Simulation summary

crystal & case & functional & remark & mean internuclear distance r of the bonds taking part in the stretch [Å] \\
\hline
hydroxylated α-cristobalite SiO₂(101) (single silanols, 4.9 OH/nm²) & band of the O-H stretch of weakly hydrogen-bonded OH bonded to Si (the lower in wavenumber of 2 such; one mode per cell) at the reacting site before the step O-SiMe3* + MoO2Cl2 → O-MoO2Cl* + SiMe3Cl (earlier: SiMe3(NMe2) binds at O-H and loses NMe2 as HNMe2), 1.6 nm² cell & PBEsol & - & 0.984 \\
(2×1)-reconstructed Si(100) surface with each dimer capped by one NH₂ and one H and all NH₂ on the same side of the row & band of the Si-N stretch of NH2 bonded to Si (2 modes per cell) at the reacting site before the step N-H* + Hf(NEtMe)4 → N-Hf(NEtMe)3* + HNEtMe, 1.2 nm² cell & rev-vdW-DF2 & - & 1.758 \\
(0001) face of beta-Si₃N₄ carrying 6.0 NH₂ sites and 6.0 NH sites per nm² & band of the symmetric N-H stretch of weakly hydrogen-bonded NH2 bonded to Si (6 modes per cell) at the reacting site before the step N-H* + HfBr4 → N-HfBr3* + HBr, 1.5 nm² cell & rev-vdW-DF2 & - & 1.021 \\
ruthenium(0001) carrying a quarter monolayer of oxygen in hcp hollows, (2×2) & band of the symmetric In-C stretch of CH3 bonded to In (one mode per cell) at the reacting site after the step InMe3 → InMe2* + Me*, 1.0 nm² cell & PBEsol & another conformer than in r2SCAN+rVV10; the product may have lower forms & 2.119 \\